DFT (r2SCAN) predicts that tetragonal TaNbN in P4/nmm has a volume of 13.1 Å³ per atom.
DFT (PBEsol) gives Ba7TiO2(O2)7 in Cm a volume of 15.9 Å³ per atom.